We ran r2SCAN+rVV10 on 1T-SiTe2 (P-3m1) (+2.4% biaxial strain in the (0001) plane, other dimensions held) and found that its density of states N(E) averaged over approximately EF ± 0.2 eV is 0.451 states/eV per atom, its mean carrier speed at the Fermi energy is 4.182 10⁵ m/s, its energy relative to the unstrained structure is 13.52 meV per atom and its average in-plane stress (σxx + σyy)/2 (tensile > 0) is 3.026 GPa.
When AlIn4As4Sb (R3m) (shear strain of +0.75% between the [1-100] and [11-20] directions) is calculated with HISS, the calculated energy gap is 0.9 eV.
When Al2La2SeS3 (Pm) is calculated with DFT-r2SCAN, the highest Γ-point phonon frequency of the simulation cell is 398.7 cm-1.
We ran DFT-r2SCAN on BaMoSe4 (I41/a) and found that its calculated direct band gap is 0.870 eV.
When SnPtPd2 (P4/mmm) (-3% (001) biaxial strain) is calculated with MACE-MPA-0 (machine-learned potential) (remark: without LO-TO splitting), the highest phonon wavenumber at q = 0 (without LO–TO splitting) is 204 cm-1.
We ran r2SCAN+D3(BJ) on K3Ga3S3Te2Se (P31m) and found that its lowest Γ-point phonon frequency excluding acoustic modes (imaginary reported as negative) is -125.5 cm-1.
We ran WC on MnRuNiAl (F-43m) (+0.75% uniaxial strain along [001]) and found that its density of states N(E) averaged over approximately EF ± 0.2 eV is 0.656 states/eV per atom, its mean carrier speed at the Fermi energy is 1.543 10⁵ m/s, its DOS spin polarization near EF is 73.05 % and its highest spin magnetic moment among all atomic sites is 3.038 Bohr magnetons.
We ran DFT-HSE06 on rock-salt PbSe (Fm-3m) (+2.4% biaxial strain in the (110) plane) and found that its calculated energy gap is 0.7 eV. Measurements on unstrained PbSe (Fm-3m) find a band gap of 0.27 eV (approximate).
We ran DFT (LDA) on Sn2TeSe4S2 (C2) and found that its volume is 24 Å3/atom.
When Mo2ZrHfN4 (P2/m) is calculated with PET-MAD-S 1.6 (machine-learned potential), the Voigt–Reuss–Hill shear modulus is 169.1 GPa, the polycrystalline Young's modulus (Hill) is 421.1 GPa, the Hill-averaged Poisson ratio is 0.245, the polycrystalline longitudinal elastic wave velocity vl is 7.185 km/s, the transverse elastic wave velocity in the polycrystal is 4.173 km/s and the Debye temperature (elastic) is 618.6 K.
When MoTa2HfO6 (R3) is calculated with DFT-PBEsol (remark: doubtful), the volume is 11 Å3/atom.
We ran HSE06+D3 on CdSr2I6 (P-31m) (P = 1.5 GPa) and found that its volume is 40 Å3/atom.
When GaGe2Sb (I-42d) (P = 3 GPa) is calculated with DFT-HSE06, the calculated direct band gap is 0.620 eV.
We ran DFT-PBEsol on Ga2CuPd2Sc (P-3m1) and found that its lowest Γ-point phonon frequency excluding acoustic modes (imaginary reported as negative) is 65.05 cm-1.
We ran PET-MAD-S 1.6 (machine-learned potential) on YRuIn5 (P4/mmm) and found that its bulk modulus is 71 GPa.
When Pb3Se4 (C2/m) (lattice fixed to that of Sn3Se4) is calculated with BEEF-vdW, the calculated energy gap is 0.0 eV.